Simulation summary

r2SCAN gives the (010) face of titanium tungsten niobium oxide TiW2NbO8 (space group Imm2) (3.4 Å film) (remark: doubtful) a density of states within about 0.2 eV of the Fermi level of 0.395 states/eV per atom.
PBEsol predicts that intermetallic Y3Rh2NiIn3 (space group P-62m) has an energy of formation of -0.71 eV/atom.
r2SCAN gives a Si substitutional on P (Si_P) in ordered In0.2Al0.8P0.2As0.8 (space group Cm) (1 in 5) a lattice constant a of 13.44 Å, a lattice constant b of 4.043 Å, a lattice constant c of 9.929 Å, a mean distance from the doped site to its 4 nearest neighbours of 2.460 Å and a change in volume per atom of 0.506 %.
r2SCAN predicts that the manganese iron germanide Mn2FeGe (space group F-43m) (remark: doubtful) has a volume of 12.6 Å³/atom.
r2SCAN gives the (100) surface of YOs2Si2 (space group I4/mmm) (6.2 Å film) a mean distance to the nearest neighbour of 2.510 Å, a distance between the film's outermost nuclei of 4.265 Å and a shortest distance between two atoms of 2.324 Å.
PBEsol predicts that the (110) face of intermetallic BaCa2Mg (space group P4/mmm) (8.3 Å film) has a surface energy of 0.45 J/m2.
r2SCAN predicts that a neutral interstitial Ar atom (Ar_i) in intermetallic MgZr2Al (space group P4/mmm) (36-atom cell) has a density of states within about 0.4 eV of the Fermi level of 0.704 states/eV per atom.
r2SCAN+rVV10 gives a sheet of GeO (space group Pmn2_1) (4 layers) an electron affinity of 3.55 eV.
r2SCAN predicts that Ga4AlN2P3 (space group R3m) has a density of states within about 0.2 eV of the Fermi level of 0.040 states/eV per atom.
GAM gives a neutral O vacancy defect (Vac_O) (next to 1 Se) in CaH4SeO6 (space group C2/c) (24-atom cell, from the pure elements) a defect formation energy of 0.87 eV.
r2SCAN-L predicts that the (001) surface of KGaH2 (space group Cmcm) (13.5 Å film) has an ionization energy of 2.77 eV.
HSE06 gives the (100) face of cesium platinum hydride Cs2PtH4 (space group P4_2/mnm) (6.1 Å film) a calculated smallest direct gap of 3.989 eV.